| Compound | Symmetry | Case | experiment | Method | Formation energy per atom [eV per atom] |
|---|---|---|---|---|---|
| trigonal Cu6W4S11 | P3m1, trigonal | - | - | HSEsol | -0.57 |
| tetragonal CsTi2Te3 | P4/mmm, tetragonal | - | - | r²SCAN | -0.71 |
| hexagonal Lu6FePb2 | P-62m, hexagonal | - | - | r²SCAN | -0.33 |
| KAuBr3 | I4/mmm | - | - | r2SCAN+rVV10 | -0.90 |
| hexagonal La2NiAlI | P-6m2, hexagonal | - | - | r²SCAN | -0.90 |
| KLiS·3H2O | R3 | - | - | r2SCAN+rVV10 | -1.15 |
| orthorhombic LaTa5B4C2 | Pmmm, orthorhombic | ISPIN = 1 | - | GGA-PBE | -0.58 |
| hexagonal KNi2AlO6 | P63/mcm, hexagonal | - | - | r2SCAN+rVV10 | -1.77 |
| Ni6MnO7 | R-3 | - | - | r2SCAN+U | -1.33 |
| Li2ZrV2O5 | P-1 | - | - | r²SCAN | -2.69 |
| tetragonal RbLiTe | P4/nmm, tetragonal | - | - | r2SCAN+rVV10 | -1.25 |
| tetragonal Li2CoGa4 | P4/mmm, tetragonal | - | - | r²SCAN | -0.20 |
| cubic Rb2LiAlF6 | Fm-3m, cubic | - | - | r2SCAN+rVV10 | -3.50 |
| 2H-WS2 | P63/mmc | - | formation enthalpy -259.4 kJ/mol (hexagonal, 298 K) | r2SCAN+rVV10 | -0.92 |
| tetragonal TbPd3Au4 | P-42m, tetragonal | - | - | r²SCAN | -0.46 |
| tetragonal NiPd | P4/nmm, tetragonal | - | - | r²SCAN | 0.01 |